DFT results

Task: estimate the DD-r2SCANH with spin-orbit coupling result for triclinic RbGaH3 (P-1).
Answer: DD-r²SCANH Eg(min. direct) − Eg(fundamental) 0.11 eV